crystal; space group; system; functional; remark; result
BaSrCu2P2; P-3m1; -; PBEsol+D3(BJ); -; formation energy -0.8 eV/atom
TaNi5; P-62m, no. 189; -3% uniaxial strain along [0001]; MACE-MPA-0 (machine-learned potential); without LO-TO splitting; highest zone-center phonon frequency 288 cm-1
BaMgPt2In; I-4m2, no. 119; on the lattice of BaMgPt2Al; DFT-PBEsol; -; "density of states within about 0.2 eV of the Fermi level 0.458 states/eV per atom; Drude plasma energy (mean over directions) 4.798 eV; Drude plasma energy (in the basal plane) 4.889 eV; Drude plasma energy (along c) 4.613 eV; resistivity times mean free path, ρλ (mean over directions) 14.21 10⁻¹⁶ Ω m²; resistivity times mean free path, ρλ (in the basal plane) 13.26 10⁻¹⁶ Ω m²"
MgCdZn3O5; R3m, no. 160; -; GW (G0W0 from PBE); -; calculated smallest direct gap 1.429 eV
Sc2HfN2; Immm; -; MACE-MPA-0 (machine-learned potential); -; bulk modulus 152 GPa
LiScI4; P2/m; -; DFT-r2SCAN; doubtful; hole mass (harmonic mean over directions) 0.956 m_e
Ag8B3C; Pm-3m, no. 221; -; DFT-PBEsol; -; density of states within about 0.4 eV of the Fermi level 0.440 states/eV per atom
Li2Nb2Se3S; P3m1; +3% uniaxial strain along [11-20], other dimensions held; DFT-HSE06; -; "mean distance to the nearest neighbour 2.578 Å; shortest distance from Nb to its first shell of neighbours 2.511 Å; longest distance from Nb to its first shell of neighbours 2.623 Å"
Sr4Li3AgAs4; Imm2; -; DFT-r2SCAN; -; bulk modulus 46 GPa
Mg2AgInS4; I-42m, no. 121; -; TASK; -; hole mass (harmonic mean over directions) 0.794 m_e
CaLa2Zn; P4/mmm, no. 123; -; DFT-PBEsol; -; lowest optical phonon at the zone centre (negative if imaginary) 74.90 cm⁻¹
YIn2GaN4; P3m1; -; rev-vdW-DF2; -; hole mass (harmonic mean over directions) 0.530 m_e
SrAgPdGe2; I-4m2, no. 119; -; DFT-PBEsol; -; "density of states within about 0.2 eV of the Fermi level 0.468 states/eV per atom; shear modulus (Hill average) 35.08 GPa; Young's modulus (Hill average) 92.31 GPa; elastic constant C11 138.0 GPa; elastic constant C12 37.43 GPa; elastic constant C13 68.60 GPa"
CsYSeTe; R3m, no. 160; -; DFT-r2SCAN; -; "lowest optical phonon at the zone centre (negative if imaginary) 54.18 cm⁻¹; mean electronic relative permittivity 5.475; long-wavelength refractive index (mean over directions) 2.340; birefringence (extraordinary less ordinary index) -0.246"
Lu3CuO6; P-1; -; DFT-PBEsol; -; elastic Debye temperature 401.1 K
In2Al4N5As; Cm, no. 8; -; DFT-HSE06; -; formation energy -0.7 eV/atom
CGe7; P3m1; -; DFT-PBEsol; without LO-TO splitting; highest zone-center phonon frequency 624 cm-1
Rb2LiRhF6; Fm-3m, no. 225; -; MS1; -; volume 14 Å³/atom
CdZnSSe; R3m, no. 160; -; PET-MAD-S 1.6 (machine-learned potential); -; formation energy -0.9 eV/atom
WC-type NbN; P-6m2; -1% uniaxial strain along [11-20]; PBEsol+DMFT; -; "largest lasting moment of a d shell in the paramagnet 0.008 μB; largest instantaneous moment of a d shell 1.567 μB"
BaPt2Al2; I4/mmm; -; DFT-PBEsol; -; bulk modulus 79 GPa
La2Co4Sb3As; Amm2, no. 38; -; r2SCAN+rVV10; -; "density of states within about 0.4 eV of the Fermi level 0.460 states/eV per atom; spin polarisation near the Fermi level -15.29 %; largest spin moment on one atom 1.058 μB; energy of mixing from LaCo2As2 and LaCo2Sb2 in the I4/mmm structure 6.048 meV/atom"
Ag2HgGeSSe3; Cm, no. 8; +0.5% biaxial strain in the (001) plane; DFT-r2SCAN; -; "lattice constant a 8.283 Å; lattice constant b 8.342 Å; lattice constant c 7.214 Å; density 6.134 g/cm³; mean distance to the nearest neighbour 2.412 Å; shortest distance from Ag to its first shell of neighbours 2.494 Å"
CdZn2SeTe2; P2, no. 3; -; PET-OMAD-S (machine-learned potential); without LO-TO splitting; highest zone-center phonon frequency 206 cm-1
Li6NBr3; P-3m1, no. 164; -; TPSS; -; formation energy -1.2 eV/atom
CaYPS; R3m, no. 160; -; HLE16; -; hole mass (harmonic mean over directions) 0.620 m_e
HgZrF6; R-3, no. 148; -; PET-MAD-S 1.6 (machine-learned potential); doubtful: it relaxed to a cell whose proportions differ from the given one's by over 8%; lowest optical phonon at the zone centre (negative if imaginary) 77.58 cm⁻¹
Al4NP3; Amm2, no. 38; at 8 GPa; GFN1-xTB (tight binding); -; volume 18 Å³/atom
Ta3AlC; Cmcm, no. 63; on the lattice of Ta3GaC; PET-OMAD-S (machine-learned potential); without LO-TO splitting; highest zone-center phonon frequency 714 cm-1
ScIn2AlN4; Cmmm, no. 65; -1% uniaxial strain along [001]; DFT (LDA); -; volume 11 Å³/atom
SnPtO4; Fdd2, no. 43; -; DFT-r2SCAN; -; mean electron effective mass 0.48 m_e
CsK2SbO4; I-42m; at 5 GPa; DFT-r2SCAN; -; volume 19 Å³/atom